DFT results

2H-molybdenum disulfide, manganese replacing molybdenum
functional: DD-RSH-CAM
d_min(Mn–S), q = +1: 2.37 Å
displacement of Mn from the lattice site in charge state +1: 0.01 Å
d_min(Mn–S), q = 0: 2.36 Å
displacement of Mn from the lattice site in charge state 0: 0.10 Å
d_min(Mn–S), q = -1: 2.35 Å
displacement of Mn from the lattice site in charge state -1: 0.01 Å